First-principles data

monoclinic Tl2PuGeSe4 in P2/m
functional: HSE06
calculated least direct gap: 0.30 eV